First-principles data

NaBa2ReO6 (Fm-3m) by r2SCAN → r2SCAN band gap without spin-orbit coupling 2.36 eV